First-principles data

At the B2GP-PLYP-D3(BJ)//ωB97X-D3(BJ) level, gaseous SiS2 (name: silicon disulfide) (remark: not checked against measurements) shows a vertical electron affinity of 0.63 eV, an adiabatic electron affinity of 1.78 eV and an anion vertical detachment energy of 2.61 eV.